Simulation summary

LDA run on three-layer MoS2/WS2/MoS2 vdW heterostack with stacking order AbA-BcB-CbC (lowest layer first), sites labeled bottom to top, uppercase for anions and lowercase for cations, strained to the same lattice parameter (remark: not checked against measurements) finished: interlayer distance between the facing atomic planes of layers 1 and 2 from the bottom = 2.921 Å, interlayer distance between the facing atomic planes of layers 2 and 3 from the bottom = 2.934 Å
r2SCAN run on amorphous In-Zn oxide (In:Zn = 1:1), O atom (bonded to 4 Zn; 3.03 Å from the defect) at an O vacancy (charge +2; the missing O was bonded to 2 In and 2 Zn; nearest metals Zn at 2.1 Å, In at 2.3 Å, In at 2.5 Å, Zn at 3.0 Å and Zn at 3.1 Å) (remark: not checked against measurements; a learned potential made the glass; without the cell's charged background, about 0.2 eV higher per unit of positive charge; with the core hole its sign may differ) finished: O 1s BE shift (initial state only) vs. mean O BE of the defect-free film = 0.33 eV, initial-state O 1s core-level binding energy shift relative to the same atom in the defect-free structure = -0.06 eV